First-principles data

SevenNet-l3i5 (machine-learned potential) predicts that Ca2AlTaO6 in #123 has an elastic constant C44 of 79.80 GPa.